{"formula": "MgCr2O4", "sg": "Fd-3m", "xc": "CHGNet 0.3.0 (machine-learned potential)", "remark": "not the ground state", "aggregate compressional wave velocity VP [km s⁻¹]": 6.655, "shear sound speed (polycrystalline) [km s⁻¹]": 3.290, "Debye characteristic temperature from elastic data [K]": 495.6}
{"formula": "Ac2ZnGe", "sg": "Fm-3m", "xc": "PET-OMat-S (machine-learned potential)", "aggregate compressional wave velocity VP [km s⁻¹]": 2.954, "shear sound speed (polycrystalline) [km s⁻¹]": 1.597, "Debye characteristic temperature from elastic data [K]": 171.7}
{"formula": "rock salt InN", "measured": "InN (wurtzite, P63mc): Debye temperature 660 K (calorimetric, calorimetry)", "xc": "DFT (LDA)", "aggregate compressional wave velocity VP [km s⁻¹]": 6.239, "shear sound speed (polycrystalline) [km s⁻¹]": 3.568, "Debye characteristic temperature from elastic data [K]": 509.9}
{"formula": "TaO2", "sg": "Pa-3", "xc": "SevenNet-l3i5 (machine-learned potential)", "aggregate compressional wave velocity VP [km s⁻¹]": 4.964, "shear sound speed (polycrystalline) [km s⁻¹]": 1.517, "Debye characteristic temperature from elastic data [K]": 231.6}